DFT results

P substituting for C close to the interface between SiO2 and 4H-SiC(11-20), interface 1, depth 2.1 Å on the 4H-SiC side / TASK (remark: one site in one model; the same calculation in HSE06 missed its lab check) / transition level above valence band of 4H-SiC (+1/0): 1.01 eV / transition level above valence band of 4H-SiC (0/-1): 1.99 eV